Within PET-MAD-S 1.6 (machine-learned potential), Sr2Ag6Sn(10-10) surface (P-3m1) (d_slab = 10.3 Å) is found to have a surface energy per unit area of 0.7 J/m2.

Zr4TaC4 (I4/m) was studied in r²SCAN+SOC, where its mean density of states in a window of roughly ±0.2 eV centred on EF equals 0.441 states/eV per atom.

Within LDA, MgY2Cu2 (P4/mbm) is found to have a mean density of states in a window of roughly ±0.4 eV centred on EF of 0.865 states/eV per atom.

Al2PN (Cm) was studied in PBEsol, where its V/N equals 15 Å3/atom.

In3Al2N5 (I-4m2) was studied in HSE06, where its calculated largest energy gap near the Fermi level equals 1.754 eV and its calculated ε(lowest unoccupied) − ε(highest occupied) equals 1.754 eV. Measurements on Al0.40In0.60N (alloy, P63mc) find an optical gap of 2.3 eV (film, 298 K, apparent gap, high residual carrier concentration, optical transmittance).

W2Mo2GeSi7 (P4mm) was studied in r2SCAN, where its mean density of states in a window of roughly ±0.4 eV centred on EF equals 0.114 states/eV per atom.

Within rev-vdW-DF2, Ba2AuN2 (P-1) is found to have a mean density of states in a window of roughly ±0.4 eV centred on EF of 0.542 states/eV per atom.

Within r2SCAN, K2CdGeSe4 (I-42m) is found to have a V/N of 28 Å3/atom.